{"formula": "the reaction NiCl2* + SiI3* → NiCl* + SiClI3* on Ni/Si-terminated NiSi(010) (axes b < a < c)", "xc": "r2SCAN+rVV10//rev-vdW-DF2", "remark": "the same calculation in rev-vdW-DF2 missed its lab check; an adsorbate has partly split; a reactant or product has no intact minimum; further bonds break past the saddle", "ΔE‡ from the separately adsorbed reactants [eV]": 0.28}
{"formula": "reaction MoH2Cp2* + O* → MoH2(Cp)* + cyclo[CH(O)CHCHCHCH]* on Mo(321) precovered with 10.8 O per nm²", "case": "simulation cell of 1.67 nm² in the surface plane", "xc": "rev-vdW-DF2", "remark": "this method missed its lab check on clean surfaces' barriers; an adsorbate's ring lies on the surface, and has nearly left its metal; an adsorbed state may be short-lived; it may split as it lands; the barrier may be far too high, as the path may not begin at the reactant's lowest pose; the layer rearranges into a higher form than its reference, and a lower one may exist; the barrier may be too low, as DFT didn't follow the whole path; DFT didn't follow the whole path", "ΔE‡ from the separately adsorbed reactants [eV]": 2.86}
{"formula": "reaction of adsorbed AlH₂ with adsorbed CuCl to form adsorbed AlH₂Cl and an adsorbed copper atom on Al/Cu-terminated η2-CuAl(001), with cell axes ordered b < c < a", "xc": "r2SCAN+rVV10//rev-vdW-DF2", "remark": "the same calculation in rev-vdW-DF2 missed its lab check; the saddle is only one stage's, and another may be higher; DFT didn't follow the whole path; the top lies below the separated reactants or products", "ΔE‡ from the separately adsorbed reactants [eV]": 0.19}
{"formula": "reaction Cu(hfac)(cod)* + O* → Cu(hfac)* + cyclo[CH(O)CH2CH2CHCHCH2CH2CH]* on Cu(111)", "case": "cod: 1,5-cyclooctadiene, hfac: hexafluoroacetylacetonate", "xc": "optB88-vdW//rev-vdW-DF2", "remark": "the same calculation in rev-vdW-DF2 missed its lab check; the saddle is only one stage's, and another may be higher; the barrier may be far too high, as the path may not begin at the reactant's lowest pose; DFT didn't follow the whole path", "ΔE‡ from the separately adsorbed reactants [eV]": 1.28}
{"formula": "AlF_ads + H_ads → Al_ads + HF_ads on aluminum-terminated NiAl(100)", "xc": "rev-vdW-DF2", "remark": "this method missed its lab check; freeing the products takes more than this barrier; a much lower path may exist; probably too high; only an estimate, as no saddle converged; a reactant or product has no intact minimum", "ΔE‡ from the separately adsorbed reactants [eV]": 2.11}
{"formula": "Langmuir–Hinshelwood step Ru(CH₂CHCHCH₂)(CO)₃* + O* → Ru(CO)₃* + CH₂CHCHCH₂O* on the (0001) surface of Ru precovered with 10.1 O per nm²", "case": "simulation cell of 1.59 nm² in the surface plane", "xc": "rev-vdW-DF2", "remark": "this method missed its lab check on clean surfaces' barriers; a ligand is bound by another atom than usual; the barrier may be too low, as DFT didn't follow the whole path; a lower path may have been missed; only an estimate, as no saddle converged", "ΔE‡ from the separately adsorbed reactants [eV]": 2.47}
{"formula": "reaction Hf(N(CH3)2)3Cp(NH)* + H* → Hf(N(CH3)2)2Cp(NH)* + HN(CH3)2* on Hf/N-terminated HfN(100)", "xc": "rev-vdW-DF2", "remark": "this method missed its lab check; a much lower path may exist; only an estimate, as no saddle converged", "ΔE‡ from the separately adsorbed reactants [eV]": 1.77}
{"formula": "surface reaction NH₃* + Cl* → NH₂* + HCl* on the Al-terminated Ni₂Al₃(101̄1) surface", "xc": "rev-vdW-DF2", "remark": "this method missed its lab check; a lower minimum lies just before the saddle", "ΔE‡ from the separately adsorbed reactants [eV]": 1.60}
{"formula": "step SiI* + H* → HI* + Si* on Si-terminated HfSi(210) with axes ordered b < c < a", "xc": "RPBE//rev-vdW-DF2", "remark": "the path's real top is probably higher; only an estimate, as no saddle converged", "ΔE‡ from the separately adsorbed reactants [eV]": 1.14}
{"formula": "the reaction RuCl2* + H* → RuCl* + HCl* on Al/Ru-terminated RuAl(110)", "xc": "r2SCAN+rVV10//rev-vdW-DF2", "remark": "the same calculation in rev-vdW-DF2 missed its lab check; the barrier may be too low, as DFT didn't follow the whole path; the saddle is mainly another motion than the bond's breaking; the slab's lower magnetic state isn't used", "ΔE‡ from the separately adsorbed reactants [eV]": 2.22}
{"formula": "reaction MoO₂Br₂* + H* → MoO₂Br* + HBr* on Mo/Si-terminated tetragonal MoSi₂(110)", "xc": "RPBE//rev-vdW-DF2", "remark": "the saddle is mainly another motion than the bond's breaking", "ΔE‡ from the separately adsorbed reactants [eV]": 1.24}
{"formula": "reaction SiH₄(a) + Br(a) → SiH₃(a) + HBr(a) on Sc/Si-terminated (010) ScSi (axis setting c < a < b)", "xc": "r2SCAN+rVV10//rev-vdW-DF2", "remark": "the same calculation in rev-vdW-DF2 missed its lab check", "ΔE‡ from the separately adsorbed reactants [eV]": 2.61}
{"formula": "Langmuir–Hinshelwood step RhCl(CO)₂* + O* → RhCl(CO)* + CO₂* on the (211) surface of Rh precovered with 7.5 O per nm²", "case": "simulation cell of 1.07 nm² in the surface plane", "xc": "RPBE//rev-vdW-DF2", "remark": "the layer rearranges into a higher form than its reference, and a lower one may exist; the barrier may be too high, as the path starts above the reactants' lowest state; the barrier may be too low, as DFT didn't follow the whole path", "ΔE‡ from the separately adsorbed reactants [eV]": 1.87}
{"formula": "the reaction Zn(C2H5)2* + WCl5* → Zn(C2H5)2Cl* + WCl4* on W(110)", "xc": "RPBE//rev-vdW-DF2", "remark": "only an estimate, as no saddle converged", "ΔE‡ from the separately adsorbed reactants [eV]": 0.59}
{"formula": "the reaction H2* + I* → HI* + H* on Si/Ti-terminated Ti5Si3(0001)", "xc": "optB88-vdW//rev-vdW-DF2", "remark": "the same calculation in rev-vdW-DF2 missed its lab check; the program warned about an electronic state; the barrier may be too low, as DFT didn't follow the whole path", "ΔE‡ from the separately adsorbed reactants [eV]": 2.71}
{"formula": "the reaction Ir(acac)2* + H* → Ir(acac)* + Hacac* on Ir(100)", "case": "Hacac: acetylacetone (enol), acac: acetylacetonate", "xc": "RPBE//rev-vdW-DF2", "remark": "the saddle is only one stage's, and another may be higher; the barrier may be far too high, as the path may not begin at the reactant's lowest pose; DFT didn't follow the whole path; the saddle is mainly another motion than the bond's breaking", "ΔE‡ from the separately adsorbed reactants [eV]": 1.86}
{"formula": "step Si₃H₈* + Br* → SiH₃SiH₂SiH₂* + HBr* on Si-terminated NbSi₂(101̄2) at a pre-existing Br coverage of 6.5 per nm²", "case": "simulation cell of 1.53 nm² in the surface plane", "xc": "r2SCAN+rVV10//rev-vdW-DF2", "remark": "the same calculation in rev-vdW-DF2 missed its lab check on clean surfaces' barriers; the surface itself rearranges; an adsorbed state may be short-lived; the layer rearranges into a higher form than its reference, and a lower one may exist; only an estimate, as no saddle converged", "ΔE‡ from the separately adsorbed reactants [eV]": 2.31, "reverse barrier referenced to the products adsorbed separately [eV]": 1.88}
{"formula": "surface reaction AlH(CH₃)₂Cl(ads) + TiCl₃(ads) → Ti(CH₃)Cl₃(ads) + AlH(CH₃)Cl(ads) on Al-terminated Al₃Ti(110)", "xc": "r2SCAN+rVV10//rev-vdW-DF2", "remark": "the same calculation in rev-vdW-DF2 missed its lab check; may include the slab's own magnetism; a lower path, on which other bonds change too, may exist", "ΔE‡ from the separately adsorbed reactants [eV]": 0.86}
{"formula": "reaction ZrCp2* + H* → Zr(Cp)* + CpH* on Al-terminated D023-ZrAl3(110)", "xc": "optB88-vdW//rev-vdW-DF2", "remark": "the same calculation in rev-vdW-DF2 missed its lab check; the path may rise further; only an estimate, as no saddle converged", "ΔE‡ from the separately adsorbed reactants [eV]": 1.24}
{"formula": "the reaction Ti(CH3)Cl3* + H* → Ti(CH3)Cl2* + HCl* on Al-terminated γ-TiAl(110) precovered with 8.8 H per nm²", "case": "1.37 nm² cell", "xc": "optB88-vdW//rev-vdW-DF2", "remark": "the same calculation in rev-vdW-DF2 missed its lab check on clean surfaces' barriers; only an estimate, as no saddle converged", "ΔE‡ from the separately adsorbed reactants [eV]": 2.18, "transition-state energy relative to that on the clean surface, both referenced to the gas phase [eV]": 0.04}